- low-density amorphous InGaZnO4 (5.24 g/cm³), Ga atom (bonded to 5 O at 1.86 to 2.09 Å), non-defective cell, melt-quench realization 3: DFT-r2SCAN (remark: such values missed their lab check; a learned potential made the glass) gallium-71 quadrupolar coupling C_Q -10.2 MHz, asymmetry parameter η of the electric field gradient tensor 0.83